DFT results

monoclinic Fe1 Na1 O8 W2 in P2/c by r²SCAN+U -> energy of a vacancy of O in a face 3.53 eV
Bi25FeO39 in P1 by r²SCAN+U -> energy of a vacancy of O in a face 3.11 eV
monoclinic NaNiO2, element: O, face: (0 1 0) by r²SCAN+U -> energy of a vacancy of O in a face 0.95 eV
β-VTeO4 in P21/c by r²SCAN+U -> energy of a vacancy of O in a face 2.98 eV